formula	space group	case	functional	remark	result
zinc-blende Si0.5Ge0.5	-	biaxially strained by +1.5% in the (001) plane	SevenNet-0 (machine-learned potential)	-	energy relative to the unstrained cell 3.460 meV/atom; mean in-plane stress, positive in tension 1.679 GPa
matlockite-type BrFSr	P4/nmm, tetragonal	[001]–[110] shear strain: +5.4%	MACE-MPA-0 (machine-learned potential)	doubtful: it relaxed to a cell whose proportions differ from the given one's by over 8%	energy relative to the unstrained cell 4.428 meV/atom; shear stress 1.148 GPa